{"compound": "Mn₄CoPtNi₄", "space_group": "P4/m, no. 83", "system": "+3% (001) biaxial strain, out-of-plane dimension fixed", "method": "optB86b-vdW", "remark": "not the ground state", "net magnetic moment μ [μB per atom]": 1.70}
{"compound": "Ba₄TiRuO₈", "space_group": "Cmmm, no. 65", "system": "[010] axis strained uniaxially by -1.5%", "method": "DFT-PBEsol", "net magnetic moment μ [μB per atom]": 0.14}
{"compound": "NiAuPd₃Ag", "space_group": "P6̄m2, no. 187", "method": "DFT-HSE06", "net magnetic moment μ [μB per atom]": 0.18}
{"compound": "Ba2FeO5", "space_group": "I4mm", "system": "spins parallel", "method": "DFT-HSE06", "net magnetic moment μ [μB per atom]": 0.25}
{"compound": "TiMn₄In", "space_group": "F4̄3m, no. 216", "method": "DFT-PBEsol", "net magnetic moment μ [μB per atom]": 0.28}
{"compound": "hexagonal CsNiF₃", "space_group": "P6₃/mmc, no. 194", "system": "collinear AFM, moments changing sign from one (0001) plane to the next", "method": "SCAN0", "net magnetic moment μ [μB per atom]": 0.00, "experiment": "CsNiF3 (phase not stated): saturation moment per atom 0.12 μB (4.2 K, not the form ordering near 2.7 K)"}
{"compound": "Mg₂MoInO₆", "space_group": "R3, no. 146", "method": "PBEsol+U", "net magnetic moment μ [μB per atom]": 0.10}
{"compound": "LuVPO", "space_group": "Pmma, no. 51", "system": "in the LuVAsO lattice", "method": "r²SCAN+D3(BJ)", "net magnetic moment μ [μB per atom]": 0.00}
{"compound": "VSnS₃Se", "space_group": "Ima2, no. 46", "system": "under biaxial strain of -2% in the (001) plane", "method": "HSE03", "net magnetic moment μ [μB per atom]": 0.16}
{"compound": "La₃Co₂O₇", "space_group": "Cmcm, no. 63", "method": "PBE+U", "net magnetic moment μ [μB per atom]": 0.00}
{"compound": "FePt₃Zn₂", "space_group": "P4/mmm, no. 123", "method": "WC", "net magnetic moment μ [μB per atom]": 0.60}
{"compound": "Ir2Ni12CuAg", "space_group": "Cmmm", "method": "DFT-PBEsol", "remark": "doubtful: two programs disagree under PBEsol", "net magnetic moment μ [μB per atom]": 0.44}
{"compound": "VO2", "space_group": "Fmm2", "system": "on the lattice of TaO2", "method": "DFT (LDA)", "net magnetic moment μ [μB per atom]": 0.13}
{"compound": "FeWO₄Cl", "space_group": "Pmmn, no. 59", "system": "magnetic ordering: 90° spiral", "method": "LDA+U", "net magnetic moment μ [μB per atom]": 0.00}
{"compound": "ordered PuIn₀.₅Ga₀.₅", "space_group": "P4/mmm, no. 123", "method": "BEEF-vdW", "net magnetic moment μ [μB per atom]": 0.00}
{"compound": "Mo₂Re₂FeCoGa₂", "space_group": "P4̄m2, no. 115", "method": "BEEF-vdW", "net magnetic moment μ [μB per atom]": 0.08}